Within transition-state theory on rev-vdW-DF2//r2SCAN+rVV10, the reaction O-H* + Ru(EtCp)(NC4H4) → O-Ru(EtCp)* + pyrrole (Ru(EtCp)(NC4H4) = (ethylcyclopentadienyl)(pyrrolyl)ruthenium) at a full inhibitor layer of acetic acid (bound by AcOH + OH* → C2H3O2* + H2O; 0.7 per nm²) on SiOCH, modeled as methylated amorphous SiO2 with 2.8 Si-CH3 and 1.4 OH per nm² (10 Pa gas pressure, 1.45 nm² cell) (remark: not checked against measurements; one patch of a glass that a learned potential made; the slab may have a lower form; with estimated vibrations) is found to have a Arrhenius activation energy of desorption of the gaseous product (250 °C) of 0.84 eV and a log10 of the rate constant of desorption of the gaseous product in s⁻¹ (250 °C) of 9.3.